Computed values

Formula	System	Method	Remark	Change in vacuum level on adsorption (after minus before) [eV]
α-cristobalite SiO2(101) surface with 4.9 single silanol groups per nm²	adsorbed product of the step In-O-H* + HfCl4 → In-O-HfCl3* + HCl (earlier: InMe3 binds at O-H and loses Me as CH4, then H2O replaces the grafted group's Me with OH, releasing CH4 (twice)), adsorbate coverage of 0.61 per nm²	r2SCAN on r2SCAN+rVV10 geometries	the product may have lower forms	0.25